Calculated properties

Compound; Space group; Method; Result; measured
monoclinic F2LiRb; C2/c, No. 15; r2SCAN meta-GGA; "theoretical density 3.48 g/cm³; energy above the convex hull of competing phases 4 meV atom⁻¹; cohesive energy E_c 4.04 eV/atom"; -
cubic Ni4SrY; F-43m, No. 216; r2SCAN meta-GGA; "theoretical density 7.23 g/cm³; energy above the convex hull of competing phases 169 meV atom⁻¹; cohesive energy E_c 4.18 eV/atom; density of states at the Fermi level 1.01 per eV per atom"; -
monoclinic Cu5Se3Tl; P21/m, No. 11; DFT (PBEsol); theoretical density 7.72 g/cm³; -
tetragonal H5Li3Mg; P4/mbm, No. 127; r2SCAN meta-GGA; "theoretical density 0.93 g/cm³; energy above the convex hull of competing phases 105 meV atom⁻¹; cohesive energy E_c 2.31 eV/atom"; -
rhombohedral CaLa2O6Ti; R-3, No. 148; r2SCAN meta-GGA; "theoretical density 5.64 g/cm³; energy above the convex hull of competing phases 32 meV atom⁻¹; cohesive energy E_c 6.72 eV/atom"; -
KTaO3; Pm-3m; r2SCAN meta-GGA; "theoretical density 7.01 g/cm³; energy above the convex hull of competing phases -87 meV atom⁻¹; cohesive energy E_c 6.37 eV/atom"; density 7.012 g/cm³ (cubic perovskite)
BaAl2O4; P6322; r2SCAN meta-GGA; "theoretical density 4.07 g/cm³; cohesive energy E_c 6.26 eV/atom"; BaAl2O4 (P63): density 3.99 g/cm³
BaAgAs; P4/nmm; r2SCAN meta-GGA; "theoretical density 6.45 g/cm³; energy above the convex hull of competing phases 125 meV atom⁻¹; cohesive energy E_c 3.41 eV/atom"; -
orthorhombic Bi2NiPd; Pmma, No. 51; r2SCAN meta-GGA; "theoretical density 11.55 g/cm³; energy above the convex hull of competing phases 34 meV atom⁻¹; cohesive energy E_c 3.46 eV/atom; density of states at the Fermi level 0.48 per eV per atom"; -
RuRh2Ge2; P-3m1; r2SCAN meta-GGA; "theoretical density 10.02 g/cm³; energy above the convex hull of competing phases 115 meV atom⁻¹; cohesive energy E_c 5.32 eV/atom; density of states at the Fermi level 0.47 per eV per atom"; -
rhombohedral Cs3Pb10Rh6; R-3m, No. 166; DFT (PBE); "theoretical density 7.53 g/cm³; energy above the convex hull of competing phases 15 meV atom⁻¹; cohesive energy E_c 3.59 eV/atom; density of states at the Fermi level 0.76 per eV per atom"; -
Na2ZnO2; Pbcn; r2SCAN meta-GGA; "theoretical density 3.68 g/cm³; energy above the convex hull of competing phases -2 meV atom⁻¹; cohesive energy E_c 3.40 eV/atom"; -